Simulation summary

According to GGA-PBEsol, sodium alanate (P42/nmc) has a reciprocal of the direction-averaged inverse hole effective mass of 0.994 m_0.
At the r2SCAN+D3(BJ) level, hydrogen chloride (I4mm) (under an applied pressure of 3 GPa) shows a reciprocal of the direction-averaged inverse hole effective mass of 1.068 m_0.
At the GGA-PBEsol level, Ga2AlPAs2 (P3m1) (ε_biax = -1.5% in the (11-20) plane) shows a reciprocal of the direction-averaged inverse hole effective mass of 0.156 m_0, an energy relative to the unstrained structure of 4.986 meV per atom and an average in-plane normal stress (+ tensile, − compressive) of -2.464 GPa.
At the GGA-PBEsol level, tin dioxide (P6222) (remark: doubtful) shows a reciprocal of the direction-averaged inverse hole effective mass of 6.381 m_0.
At the GGA-PBE level, NaLiNb2O6 (R3) (uniaxially strained by +3% along [0001]) shows a reciprocal of the direction-averaged inverse hole effective mass of 2.886 m_0, an energy relative to the unstrained structure of 4.788 meV per atom and a uniaxial stress σ (positive in tension) of 4.610 GPa.
At the revPBE+D3(BJ) level, Ga2Al3As5 (I-4m2) (ε_biax = +0.8% in the (001) plane) shows a reciprocal of the direction-averaged inverse hole effective mass of 0.222 m_0, an energy relative to the unstrained structure of 1.003 meV per atom and an average in-plane normal stress (+ tensile, − compressive) of 0.889 GPa.
According to WC, SnSi3O8 (C2/m) (ε_biax = -0.5% in the (100) plane) has a reciprocal of the direction-averaged inverse hole effective mass of 1.356 m_0, an energy relative to the unstrained structure of 0.692 meV per atom and an average in-plane normal stress (+ tensile, − compressive) of -2.409 GPa.
At the GLLB-SC level, SnGeSeTe (Pm) (+3.6% shear strain between [100] and [010]) shows a reciprocal of the direction-averaged inverse hole effective mass of 0.493 m_0.
At the GGA-PBEsol level, Zn4S3Te (Cm) (ε_biax = -1% in the (001) plane) (remark: doubtful) shows a reciprocal of the direction-averaged inverse hole effective mass of 0.324 m_0.
According to r²SCAN, KYHf2O6 (Amm2) (same cell size and shape as KLaHf2O6) has a reciprocal of the direction-averaged inverse hole effective mass of 1.566 m_0.
According to PBEsol+D3(BJ), Cs3ClBr2 (P-6m2) (remark: doubtful) has a reciprocal of the direction-averaged inverse hole effective mass of 2.422 m_0.
At the LDA level, GeSi2N4 (Cc) (ε_biax = -2.25% in the (001) plane) (remark: doubtful) shows a reciprocal of the direction-averaged inverse hole effective mass of 1.269 m_0.
According to r²SCAN, Sc2In2GaN5 (R3m) (uniaxially strained by +3% along [0001]) has a reciprocal of the direction-averaged inverse hole effective mass of 0.475 m_0.
At the WC level, NaAuBr2 (R-3m) (under an applied pressure of 1 GPa) (remark: doubtful) shows a reciprocal of the direction-averaged inverse hole effective mass of 0.936 m_0.
At the GGA-PBEsol level, CsLuTi2O6 (Amm2) (under an applied pressure of 4.5 GPa) shows a reciprocal of the direction-averaged inverse hole effective mass of 1.342 m_0.
According to r²SCAN, CaZrO2S (P4/mmm) (remark: doubtful) has a reciprocal of the direction-averaged inverse hole effective mass of 1.657 m_0.
At the WC level, vanadium(II) fluoride (P42/mnm) shows a reciprocal of the direction-averaged inverse hole effective mass of 3.067 m_0 and a highest spin magnetic moment among all atomic sites of 2.208 μ_B.
At the PBEsol+D3(BJ) level, InGaSe2 (P3m1) ((0001) biaxial strain, ε∥ = +1.5%, ε⊥ = 0) (remark: doubtful: the gap is so narrow that the bands may be inverted) shows a reciprocal of the direction-averaged inverse hole effective mass of 0.117 m_0.
According to GGA-PBEsol, PZT 50/50 (Amm2) has a reciprocal of the direction-averaged inverse hole effective mass of 0.550 m_0.
According to r²SCAN, indium oxide (P-3m1) (remark: doubtful) has a reciprocal of the direction-averaged inverse hole effective mass of 1.266 m_0.
According to vdW-DF-cx, GeSi5N8 (Pm) (ε_biax = -1.2% in the (001) plane) has a reciprocal of the direction-averaged inverse hole effective mass of 1.080 m_0.
At the LDA level, Mo2Se3Te (P3m1) (ε_biax = +0.5% in the (0001) plane) shows a reciprocal of the direction-averaged inverse hole effective mass of 0.967 m_0.
According to GGA-PBEsol, In7AlP7As (Pm) has a reciprocal of the direction-averaged inverse hole effective mass of 0.137 m_0.
At the r²SCAN level, K5Cl4I (P4/mmm) (remark: doubtful) shows a reciprocal of the direction-averaged inverse hole effective mass of 0.885 m_0.